Computed values

r2SCAN run on Mg3Ni4In2 (P-3m1, No. 164) finished: lightness (L*) = 70, CIELAB a* (+ red, − green) = 5, CIELAB yellow-blue coordinate b* = -2, C* value in CIELAB color space = 5